GFN1-xTB (tight binding) gives Al2 As3 Ga2 P1 (Amm2) an arithmetic mean of the Voigt and Reuss shear moduli of 30.92 GPa and a VRH Young's modulus of 79.80 GPa. DFT (PBEsol) predicts that Ta2O5 (C2/m) has a calculated largest energy gap near the Fermi level of 3.143 eV and a calculated HOMO-LUMO energy gap ΔEHL of 3.143 eV. In experiments on Ta2O5 (phase not stated), the band gap is 4.0 eV. hybrid DFT (HSE06) gives the (100) facet of C1 Si1 (C2/m) (10.0 Å film) an EA of 3.09 eV. In the lab, C1 Si1 (4H, P63mc) shows an electron affinity of 3.8 eV (approximate value). DFT (PBE) gives the (001) facet of fcc Ag (10.1 Å film) a surface energy per unit area of 0.79 J/m^2. In experiments on Ag (Fm-3m), the mean surface energy is 1.14 J/m² (crystal-vapor). HSE06@PBE predicts that the (110) facet of half-Heusler LiZnN (8.7 Å film) has an EA of 3.33 eV. PBE+D3(BJ) predicts that a two-dimensional crystal of S4 Se2 Sn3 (Cm) (1 layer) has an energy of cleavage of 0.33 J/m^2. DFT (LDA) predicts that O6 Si1 Sn1 Zn2 (R3) has a reciprocal of the direction-averaged inverse hole effective mass of 2.240 m_e. DFT (LDA) gives a sheet of GeBiSbTe4 (R3m) (1 layer) an EA of 4.33 eV. DFT (PBEsol) predicts that the (001) facet of rock-salt SnTe (15.7 Å film) has a surface energy per unit area of 0.28 J/m^2. DFT (LDA) gives As2 In3 P1 (Imm2) a V/N of 26.3 Å^3/atom. PET-OMat-S (machine-learned potential) predicts that Au1 Ni1 Sn8 (C222) has a lowest q = 0 optical phonon frequency ν_opt (minus sign if imaginary) of 38.68 cm^-1. rev-vdW-DF2 predicts that a two-dimensional crystal of Ge1 S1 Sb2 Te3 (R3m) (1 layer) (remark: doubtful) has an IP of 5.41 eV.